r2SCAN+rVV10 predicts that a slab model of the orthorhombic Pca21 HfO2 (010) surface (free-standing, 6 cation layers) (polar axis c, with 1 H2O taken up on each face per 26 Å² cell) (remark: not checked against measurements) has a (d_1,2 − d_bulk)/d_bulk for cation planes numbered from the surface (mean over both sides of the slab) of -1.5 %, a (d_2,3 − d_bulk)/d_bulk for cation planes numbered from the surface (mean over both sides of the slab) of 0.1 % and a (d_3,4 − d_bulk)/d_bulk for cation planes numbered from the surface (mean over both sides of the slab) of -0.5 %.
r2SCAN+rVV10 gives a free-standing (111) film of 4 cation layers cut from non-polar orthorhombic (Pbcn) Hf0.5Zr0.5O2 (indexed on a 4.9 × 5.7 × 5.2 Å cell, Hf and Zr in alternate planes, bare) (remark: this method missed its lab check; it may have no barrier to the lower form; only metastable) a relaxation of the metal-layer spacing d_1,2 compared with the bulk crystal (first layer on the side with the higher vacuum energy level) of -0.1 %, a relaxation of the metal-layer spacing d_2,3 compared with the bulk crystal (first layer on the side with the higher vacuum energy level) of 0.3 % and a relaxation of the metal-layer spacing d_3,4 compared with the bulk crystal (first layer on the side with the higher vacuum energy level) of -0.2 %.
r2SCAN+rVV10 gives a free-standing (100) film of 4 cation layers cut from antipolar orthorhombic (Pbca) ZrO2 (indexed on a 10.1 × 5.3 × 5.1 Å cell, bare) (remark: this method missed its lab check) a (d_1,2 − d_bulk)/d_bulk for cation planes numbered from the surface (mean over both sides of the slab) of -2.3 % and a (d_2,3 − d_bulk)/d_bulk for cation planes numbered from the surface (mean over both sides of the slab) of 0.4 %.